Computed values

Calculations on A15 AlMo3 with EAM (force field) yield an average volume per atom of 16 Å^3/atom.
Calculations on hexagonal MnCoGe (P63/mmc) (+3% uniaxial strain along [11-20]) with hybrid DFT (HSE06) yield an average volume per atom of 14 Å^3/atom.